First-principles data

[PBEsol] tetragonal lanthanum lutetium vanadium oxide (LaLuV2O8) (I-4m2, no. 119), +1% biaxial strain in the (001) plane, other dimensions held: E_strain = 2.221 meV per atom, average in-plane stress (tensile positive) = 2.496 GPa
[HSE06] orthorhombic GeIBr (Pmn2_1, no. 31): theoretical E_gap = 2.25 eV
[PET-OMat-S (machine-learned potential)] tetragonal Ti2Au intermetallic (I4/mcm, no. 140): lowest Γ-point phonon frequency excluding acoustic modes (imaginary reported as negative) = 32.09 cm^-1
[rev-vdW-DF2] cubic ScNiSn intermetallic (F-43m, no. 216): ΔHf = -0.65 eV atom⁻¹
[HSE06] tetragonal strontium oxide (SrO) (P4_2/mnm, no. 136): density = 3.814 g/cc, mean nearest-neighbor separation = 2.402 Å, unit-cell parameter a = 6.671 Å, c lattice constant = 4.055 Å, average Sr-site bond length (4 nearest neighbors) = 2.414 Å [measured: SrO (Fm-3m): density 5.04 g/cm³]
[PBEsol] tetragonal LuCoBN (P4/nmm, no. 129), on the lattice of YCoBN: intrinsic resistivity at 300 K = 14.4 μΩ·cm
[PBEsol] trigonal BaSbAsO6 (P312, no. 149), at 8 GPa: lowest Γ-point phonon frequency excluding acoustic modes (imaginary reported as negative) = 114.8 cm^-1
[PET-OMat-S (machine-learned potential)] orthorhombic Al3AsSb2 (Imm2, no. 44), at 6 GPa: average volume per atom = 25.4 Å³/atom
[PBEsol] orthorhombic yttrium hafnium nitride (Y2HfN) (Immm, no. 71) (remark: without LO-TO splitting): maximum zone-center phonon frequency (no LO-TO splitting) = 479 cm^-1
[r²SCAN] tetragonal hafnium selenide (HfSe) (I4_1md, no. 109): lowest Γ-point phonon frequency excluding acoustic modes (imaginary reported as negative) = 109.3 cm^-1
[r²SCAN] tetragonal HfTaCd intermetallic (P4/nmm, no. 129), on the lattice of HfTaAg: mean nearest-neighbor separation = 2.861 Å, average Cd-site bond length (14 nearest neighbors) = 3.119 Å
[TPSS] orthorhombic HfRhPdAg intermetallic (Pmmm, no. 47): mean density of states in a window of roughly ±0.2 eV centred on EF = 0.201 states/eV per atom, mean Fermi velocity ⟨vF⟩ = 3.666 10⁵ m/s